First-principles data

clean GaP(110) surface, reaction InCl(g) → InCl* (adsorption of a growth species), A$_{cell}$ = 1.25 nm² | HSE06-D3(BJ)//r2SCAN+rVV10 (remark: its k-points omit Γ, so the gap may be too wide) | computed gap of the thin slab with its surface states (before adsorption) 2.34 eV | highest occupied level of the slab (before adsorption, relative to vacuum) -6.03 eV | lowest unoccupied level of the slab (before adsorption, relative to vacuum) -3.69 eV | computed gap of the thin slab with its surface states (with the molecule adsorbed) 2.33 eV | highest occupied level of the slab (with the molecule adsorbed, relative to vacuum) -6.47 eV | lowest unoccupied level of the slab (with the molecule adsorbed, relative to vacuum) -4.14 eV
(0001)-oriented 4H-SiC in which every outermost silicon atom carries one hydrogen atom, etch step (*C)3SiH + HF(g) + HF(g) → (*C)3SiF + HF(g) + H2(g) (HF replacing H, with a second HF as the proton's relay), A$_{cell}$ = 0.98 nm² | r2SCAN+rVV10 (remark: on the hexagonally stacked one of this polytype's two terraces) | computed initial thin-slab band gap including surface states 2.84 eV | computed band gap of the thin slab at the transition state, including surface states 2.79 eV | computed E$_g$ (thin slab with surface states, after the step, any gaseous product desorbed) 2.82 eV
H-Si(100) surface (2×1, 1 H on each dimer atom), etch step (*Si)2(*SiH)Si(NH2) + HF(g) → (*Si)2SiF(NH2) + *SiH2 (HF breaking the Si-Si dimer bond), A$_{cell}$ = 1.18 nm² | HSE06-D3(BJ)//r2SCAN+rVV10 (remark: its k-points omit Γ, so the gap may be too wide) | computed initial thin-slab band gap including surface states 2.10 eV | pre-reaction highest occupied energy level of the slab with respect to vacuum -5.23 eV | vacuum-referenced lowest unoccupied eigenvalue of the slab prior to the step -3.12 eV | computed band gap of the thin slab at the transition state, including surface states 2.15 eV | computed thin-slab band gap including surface states with the products adsorbed 2.16 eV
β-Si3N4(10-10) with 4.5 NH2 and 4.5 NH per nm², etch step (*N)3Si(OH) + H2O(g) → (*N)2Si(OH)2 + *NH (H2O breaking the Si-N back bond), 1.32 nm² cell | r2SCAN+rVV10 | computed initial thin-slab band gap including surface states 4.22 eV
a-SiO$_2$ with 4.1 F atoms/nm², etch step (*O)SiF3 + FNO(g) → *ONO + SiF4(g) (FNO breaking the last Si-O back bond; once the site has reacted with 1 HF), initial d(Si-F) = 1.56, 1.57, 1.57 Å and d(Si-O) = 1.61 Å at the reacting Si, 1.61 Å bond broken, cell area 1.45 nm² | HSE06-D3(BJ)//r2SCAN+rVV10 (remark: one edge is a state of the slab's back; one patch of a glass that a learned potential made; one site of one small amorphous model; the surface is metastable, as it has a lower form) | computed initial thin-slab band gap including surface states 7.62 eV | pre-reaction highest occupied energy level of the slab with respect to vacuum -9.85 eV | vacuum-referenced lowest unoccupied eigenvalue of the slab prior to the step -2.23 eV | computed E$_g$ (thin slab with surface states, after the step, any gaseous product desorbed) 5.06 eV | E$_{HOMO}$ − E$_{vac}$ of the slab (after the step, any gaseous product desorbed) -8.91 eV | E$_{LUMO}$ of the reacted slab (E$_{vac}$ = 0, any gas product removed) -3.86 eV
amorphous Ta$_2$O$_5$ with 4.7 × 10¹⁴ OH groups/cm², reaction O-H* + HfCl4 → O-HfCl3* + HCl (first ligand exchange), A$_{cell}$ = 1.27 nm² | HSE06-D3(BJ)//r2SCAN+rVV10 (remark: one patch of a glass that a learned potential made) | computed band gap of the thin slab before the reaction step (surface states included) 4.80 eV | vacuum-aligned highest occupied eigenvalue of the initial slab -7.42 eV | lowest unoccupied eigenvalue of the slab prior to the step (E$_{vac}$ = 0) -2.62 eV | computed thin-slab band gap including surface states at the transition state 4.20 eV
bare wz-ZnO(10$\bar{1}$0) slab, etch step *Zn + *OH + HF(g) → *Zn-F + H2O(g) (HF turning OH into H2O; once the site has reacted with 1 HF), A$_{cell}$ = 1.34 nm² | r2SCAN+rVV10 | computed initial thin-slab band gap including surface states 1.25 eV | computed E$_g$ (thin slab with surface states, after the step, any gaseous product desorbed) 1.25 eV
monolayer h-BN, reaction HfCl4 → HfCl3* + Cl* (dissociative adsorption), A$_{cell}$ = 1.35 nm² | HSE06-D3(BJ)//r2SCAN+rVV10 (remark: the saddle may be that of another motion) | computed thin-slab band gap including surface states at the transition state 3.33 eV
(10$\bar{1}$0) face of AlN with no preadsorbed species, etch step CH2F2(g) → CH2 (on 1 N) + 2 F (each on 1 Al) (CH2F2 breaking its C-F bond), A$_{cell}$ = 0.93 nm² | HSE06-D3(BJ)//r2SCAN+rVV10 | computed initial thin-slab band gap including surface states 3.89 eV | pre-reaction highest occupied energy level of the slab with respect to vacuum -6.34 eV | vacuum-referenced lowest unoccupied eigenvalue of the slab prior to the step -2.45 eV | computed band gap of the thin slab at the transition state, including surface states 2.49 eV | computed thin-slab band gap including surface states with the products adsorbed 3.98 eV
H-terminated Si$_{0.5}$Ge$_{0.5}$(100)-(2×1) with one H per dimer atom, etch step (*Ge)(*Si)Si(OH)2 + H2O(g) → (*Si)Si(OH)3 + *GeH (H2O breaking the Si-Ge back bond; once the site has reacted with 1 H2O), at the Si that starts bonded to O at 1.64, O at 1.65, Si at 2.36 and Ge at 2.40 Å, whose 2.40 Å bond breaks, 1.22 nm² cell | HSE06-D3(BJ)//r2SCAN+rVV10 (remark: its k-points omit Γ, so the gap may be too wide; one random arrangement of the alloy) | computed initial thin-slab band gap including surface states 2.10 eV | pre-reaction highest occupied energy level of the slab with respect to vacuum -5.20 eV | vacuum-referenced lowest unoccupied eigenvalue of the slab prior to the step -3.09 eV | computed band gap of the thin slab at the transition state, including surface states 1.80 eV | computed thin-slab band gap including surface states with the products adsorbed 2.19 eV
Br-Ge(100) surface (2×1, 1 Br on each dimer atom), etch step (*Ge)GeBr3 → *GeBr + GeBr2(g) (GeBr2 leaving; once the site has reacted with 2 Br2), A$_{cell}$ = 1.28 nm² | HSE06-D3(BJ)//r2SCAN+rVV10 (remark: includes the strain of a crowded layer; its k-points omit Γ, so the gap may be too wide; may include the relief of strain in an etched pit; other bonds change too) | computed E$_g$ (thin slab with surface states, after the step, any gaseous product desorbed) 1.47 eV | E$_{HOMO}$ − E$_{vac}$ of the slab (after the step, any gaseous product desorbed) -6.30 eV | E$_{LUMO}$ of the reacted slab (E$_{vac}$ = 0, any gas product removed) -4.83 eV
H-covered 4H-SiC(0001), neutral N atom on Si's site, 0.98 nm² cell | HSE06-D3(BJ)//r2SCAN+rVV10 (remark: includes a rearrangement of the surface; its k-points omit Γ, so the gap may be too wide; the dopant has lost some of that site's bonds) | computed gap of the thin slab with its surface states (with N in the fifth atomic layer) 1.82 eV | highest occupied level of the slab (with N in the fifth atomic layer, relative to vacuum) -5.55 eV | lowest unoccupied level of the slab (with N in the fifth atomic layer, relative to vacuum) -3.73 eV